Calculated properties

| compound | system | functional | remark | result |
|---|---|---|---|---|
| thermal ALD of Ir on Ir(111) from Ir(hfac)(CO)2, then AlH3(N(CH3)3) | doses: 10 Pa for 2 s then 100 Pa for 10 s, with 5 s purges, hfac: hexafluoroacetylacetonate | a mean-field microkinetic model on rev-vdW-DF2 (worse than guessing on published processes) | this model missed its lab check; the model has no sink for the precursor's carbon, so any that stays limits growth; no growth of Ir, with solid Al2O3 favoured; that may be false, as this functional puts deposition too far uphill | net growth per cycle of iridium at a deposition temperature of 100 °C 0.00 atoms/nm² |
| a-In-Ga-O (cation ratio In:Ga = 1:2) | Ga atom (bonded to 4 O; 2.68 Å from the defect) at an O vacancy holding one H (charge -1; as H on metal; the missing O was bonded to 2 In and 1 Ga; nearest metals In at 1.6 Å, Ga at 1.8 Å, In at 2.5 Å, Ga at 3.1 Å and Ga at 3.3 Å) | HSE06 on r2SCAN geometries | such values missed their lab check; a learned potential made the glass; metals trap two of the electrons, and in HSE06 such forms are almost never as stable as charge +1 | C_Q (e²qQ/h) of ⁷¹Ga -15.2 MHz |
| monoclinic gallium oxide | S replacing O complexed with Fe replacing Ga (SO–FeGa), charge 0, spin 5/2, on the O site with 3 Ga at a mean 1.91 Å and the Ga site with 6 O at a mean 2.00 Å, about C1 symmetry, nucleus: O with 3 Ga at 1.88 to 2.10 Å and 1 Fe at 2.10 Å, 2.1 Å from the atom with the most spin | r2SCAN on HSE06 geometries | - | ¹⁷O quadrupole coupling constant -2.66 MHz; spin density integrated over the atom's Voronoi cell 0.093 electrons |
| initially bare Ge(100), with buckled dimers (p(2×2)), after adsorbing 6.3 I per nm² | removal of one surface atom as GeI2(g), 1.28 nm² cell | r2SCAN+rVV10 | not checked against measurements; an upper bound | ΔE_removal at the most favorable site found, with any ligands drawn from the surface 3.52 eV |
| NiSi deposited by thermal ALD on Ni/Si-terminated NiSi(010) (axes b < a < c), Ni(CO)4 then SiH3N(CH3)2 | doses: 10 Pa for 2 s then 100 Pa for 10 s, with 5 s purges | a mean-field microkinetic model on optB88-vdW//rev-vdW-DF2 (worse than guessing on published processes) | this model missed its lab check; growth from the precursor alone may be false; the model has no sink for the precursor's carbon, so any that stays limits growth; saturation is unsure, as dense layers rebuild the surface; unlimited, CVD-like growth from an endless supply of gas, off the film's composition, with solid C favoured; the cycles swing, perhaps falsely, and their mean is taken | net growth per cycle of nickel at a deposition temperature of 400 °C 0.77 atoms/nm²; net growth per cycle of silicon at a deposition temperature of 400 °C 1.5 atoms/nm² |
| monolayer MoS2 with O substituting for S at 0.7 per nm² | recoil ejection of MoO from the surface, kick along the outward normal to the group MoO as a whole with ligands that it shared with its neighbours, which has 5 Mo-S and 2 O-Mo bonds to the surface and whose Mo lies 1.63 Å below the highest atom, 1.40 nm² cell at 0 K | r2SCAN | - | mean Mo–S anchoring bond length, pre-kick 2.41 angstrom; mean O–Mo anchoring bond length, pre-kick 2.07 angstrom; intragroup Mo-O bond length before the kick 2.07 angstrom; group Bader charge q_Bader before recoil 0.31 e; atoms-in-molecules (AIM) charge on the kicked Mo before the impulse 1.25 e; mean Bader charge ⟨q_Mo⟩ of its bonding partners before the recoil 1.25 e |
| zircon (ZrSiO4) | Au at an interstitial site (Au_i) | r2SCAN with HSE06 band edges | a lower state may be missing; the guest may have taken a host atom's site; spin-orbit coupling matters here, and is left out; less sure for a partly filled d or f shell; the carriers may be the host's own; the host's gap may be too narrow | (−/+) thermodynamic transition level above the valence band edge 4.28 eV; (−/+) thermodynamic transition level below the conduction band edge 2.17 eV |
| Ge_2O≡Ge dangling bond near the Ge(001)/Al2O3 interface | 0.9 Å into the Ge from interface 1, the upper (001) face of Ge against Al2O3, total charge 0, reaction: Ge• + H2 → Ge-H + H | HISS | one path at one site in one model; not checked against measurements | energy of the separated products relative to the separated reactants 1.32 eV |